DFT results

Crystal & Symmetry & Case & Theory & Result \\
\hline
Ti4Ir7Ge6 & Im-3m & - & r2SCAN meta-GGA & cell parameter a 8.018 Å \\
N$_2$NbTa & P321, trigonal & F atom occupying a N lattice site (next to 2 Nb and 3 Ta), substituted fraction x = 1/18 & r2SCAN meta-GGA & cell parameter a 5.223 Å; c lattice constant 5.861 Å; average distance from the dopant site to its 5 nearest neighbors 2.265 Å; volumetric strain based on volume per atom 1.009 % \\
AuCa$_2$CuP$_2$ & P$\bar{6}$m2, hexagonal & Mn atom occupying an Au lattice site, substituted fraction x = 1/4 & DFT (PBEsol) & cell parameter a 4.089 Å; c lattice constant 7.828 Å; average distance from the dopant site to its 3 nearest neighbors 2.217 Å; volumetric strain based on volume per atom -1.492 % \\
Fr2AgInCl6 & Fm-3m & Zn substituting for In, 1 in 4 & r2SCAN meta-GGA & cell parameter a 10.49 Å; average distance from the dopant site to its 6 nearest neighbors 2.523 Å; volumetric strain based on volume per atom -2.428 % \\